Sr2Co(BO3)2 (C2/m), (20-1)-oriented surface, O-terminated, with B beneath, from the bulk band edges; r²SCAN+U; electron affinity (EA): 2.1 eV